Simulation summary

Task: estimate the DFT (PBEsol) result for a neutral Zr-on-Ru antisite (Zr_Ru) (14-fold site) in ZrV4Ru5 (P4/mmm) (40-atom supercell, referenced to the pure elements).
Answer: defect formation energy 0.6 eV

Q: What does HSE06 hybrid DFT give for a neutral vacant Ag site (Va_Ag) (next to 2 Ag, 4 Al and 6 Zn) in Ag3Zn4Al2 (C2/m) (36-atom supercell, referenced to the pure elements) (remark: doubtful: it includes the strain energy of another functional's geometry)?
A: The defect formation energy is 0.5 eV.

Q: What does HSE06 hybrid DFT give for a neutral vacant Br site (Va_Br) in Mo3S3Br (R-3) (28-atom supercell, referenced to the pure elements) (remark: doubtful: it includes the strain energy of another functional's geometry)?
A: The defect formation energy is 2.9 eV.

Task: estimate the rVV10 result for a neutral vacant Se site (Va_Se) (site 4 of 4) in SnPt3S4Se4 (Cm) (36-atom supercell, referenced to the pure elements).
Answer: defect formation energy 2.1 eV

Task: estimate the DFT-LDA result for a neutral Y-on-La antisite (Y_La) (site 5 of 5) in La12Y3Sc (P4/mmm) (32-atom supercell, referenced to the pure elements) (remark: doubtful: it includes the strain energy of another functional's geometry).
Answer: defect formation energy 0.1 eV

Task: estimate the MS-B86bl result for a neutral vacant Pd site (Va_Pd) in La5Pd2Au (I4/mcm) (32-atom supercell, referenced to the pure elements) (remark: doubtful: it includes the strain energy of another functional's geometry).
Answer: defect formation energy 2.2 eV

Q: What does DFT (PBEsol) give for a neutral vacant Ir site (Va_Ir) in IrRh2Ni5 (I4/mmm) (32-atom supercell, referenced to the pure elements)?
A: The defect formation energy is 1.7 eV.

Q: What does PET-OMat-S (machine-learned potential) give for a neutral Ir-on-Ru antisite (Ir_Ru) in RuIr3 (Pm-3m) (32-site supercell, μ_Ru at the Ru-rich limit)?
A: The defect formation energy is 0.1 eV.

Task: estimate the MACE-MPA-0 (machine-learned potential) result for a neutral vacant Al site (Va_Al) (site 2 of 3) in Ti2CuAl3 (P3m1) (24-atom supercell, referenced to the pure elements).
Answer: defect formation energy 1.6 eV

Q: What does HSE06 hybrid DFT give for a neutral Sb interstitial (Sb_i) in ordered In0.75Ga0.25Sb (C2) (24-atom supercell, referenced to the pure elements) (remark: doubtful: it includes the strain energy of another functional's geometry)?
A: The defect formation energy is 1.1 eV.

Task: estimate the PET-OMAD-S (machine-learned potential) result for a neutral vacant Cu site (Va_Cu) in Mg3AgCu2 (P4/mmm) (24-atom supercell, referenced to the pure elements).
Answer: defect formation energy 0.4 eV

Task: estimate the AM05 result for a neutral Ga interstitial in GaAlSb2 (C222) (24-atom cell, from the pure elements) (remark: doubtful: it includes the strain energy of another functional's geometry).
Answer: defect formation energy 1.4 eV

Q: What does DFT (PBEsol) give for a neutral Pt-on-Fe antisite (Pt_Fe) (next to 12 Fe and 2 Pt) in Fe8Pt (I4/mmm) (27-site supercell, μ_Fe at the Fe-rich limit)?
A: The defect formation energy is 0.3 eV.

Task: estimate the r²SCAN+D3(BJ)-ATM result for a neutral vacant S site (Va_S) (site 4 of 4) in HgZn7S4Te4 (P3m1) (48-atom supercell, referenced to the pure elements).
Answer: defect formation energy 4.1 eV

Q: What does r2SCAN meta-GGA give for a neutral vacant La site (Va_La) (next to 3 S and 3 Se) in La8AsSe4S3 (R-3m) (32-atom supercell, referenced to the pure elements) (remark: doubtful)?
A: The defect formation energy is 2.3 eV.

Task: estimate the DFT-LDA result for a neutral vacant Cs site (Va_Cs) in CsRbPtC2 (P3m1) (30-atom supercell, referenced to the pure elements) (remark: doubtful: it includes the strain energy of another functional's geometry).
Answer: defect formation energy 2.2 eV